Calculations on Re_Pd in B2 PdCu (1-in-16 replacement) with DFT-r2SCAN yield a substitution energy of 2.22 eV.
Calculations on Ba substituting for Sr in Sr2Pd6BSi (R-3m) (1 in 8) with DFT-HSE06 yield a substitution energy of 0.35 eV.
With MACE-MPA-0 (machine-learned potential), we obtain for Bi substituting for Si in CaSiN2 (I-42d) (1 in 16) a substitution energy of 5.89 eV.
With PET-OMAD-S (machine-learned potential), we obtain for Mg substituting for Cd (site 4 of 6) in Cd6HgSe7 (R3m) (1 in 18) a substitution energy of -1.28 eV.
Calculations on Cd substituting for Au in AuAg2Sn (I-4m2) (1 in 8) with DFT-PBEsol (remark: doubtful) yield a substitution energy of 0.47 eV.
Calculations on Al_In in TlCu₂InCl₆ (R3̄) (1-in-4 replacement) with PET-OMat-S (machine-learned potential) yield a substitution energy of -1.28 eV.
With r2SCAN+rVV10, we obtain for Cu_Pd (next to 3 Ag, 6 Pd and 5 Sc) in Sc₃Pd₄Ag (R3̄m) (1-in-16 replacement) a substitution energy of 1.22 eV.
With DFT-PBEsol, we obtain for In_Si (site 2 of 2) in Pt₄Ni₂GeSi₂ (Pm) (1-in-8 replacement) a substitution energy of 2.05 eV.
Calculations on Mo_Co in Heusler TiCo₂Al (1-in-16 replacement) with DFT-r2SCAN (remark: doubtful) yield a substitution energy of 1.73 eV.
Calculations on In substituting for Si (6-fold site) in BaSi4O9 (P-6c2) (1 in 8) with MACE-MPA-0+D3(BJ) (machine-learned potential) yield a substitution energy of 4.74 eV.
With DFT-PBEsol, we obtain for Si substituting for C (site 1 of 6) in Ta2Mo3CrC6 (P3m1) (1 in 24) a substitution energy of 2.80 eV.
Calculations on Pt_Cu in L10 AuCu (1-in-16 replacement) with r2SCAN+SOC (remark: doubtful: it includes the strain energy of another functional's geometry) yield a substitution energy of 0.16 eV.
With DFT-PBEsol, we obtain for Sb_S (site 2 of 5) in Hf₂Sn₂S₅Se₃ (Pm) (1-in-10 replacement) (remark: doubtful: it includes the strain energy of another functional's geometry) a substitution energy of 2.95 eV.
Calculations on Ag substituting for Cu in YbCuSb (P63/mmc) (1 in 8) with BEEF-vdW (remark: doubtful: it includes the strain energy of another functional's geometry) yield a substitution energy of 0.17 eV.
Calculations on Y_La in LaInOSe₂ (Aem2) (1-in-8 replacement) with DFT-PBEsol yield a substitution energy of 0.18 eV.
Calculations on Ge substituting for Sb (site 3 of 3) in InGa4As2Sb3 (R3m) (1 in 9) with PET-MAD-S 1.6 (machine-learned potential) yield a substitution energy of 0.52 eV.